Calculated properties

At the r2SCAN+rVV10 level, the (01-12) surface of Cs3Tl2Cl9 (R-3c) (ending in half a plane of CsCl over 2 Cl) shows an outward relaxation of surface Cl atoms relative to the slab center of -0.03 Å and an outward relaxation of surface Cs atoms relative to the slab center of -0.25 Å.
At the r2SCAN+U level, a (111) slab of monoclinic FeO (C2/c) (O-terminated, with 2 Fe beneath, from the bulk band edges) shows an E_vac − E_CBM of 2.2 eV.